InGaAl2N4 (C2/m) by HSE06 -> shortest N–neighbor distance in the first coordination shell 2.008 Å, longest N–X distance (X = first-shell neighbor) 2.232 Å